First-principles data

[Ba(OH)(H2O)7]⁺(aq), dodecahedral, S = 0 by B3LYP-D4/C-PCM with no outer waters → bond length from Ba to hydroxide 2.640 Å, shortest bond length from Ba to water 2.803 Å, longest bond length from Ba to water 3.021 Å